At the MACE-MPA-0 (machine-learned potential) level, CdLa2MnO6 in R-3 shows a V/N of 13 Å³ per atom.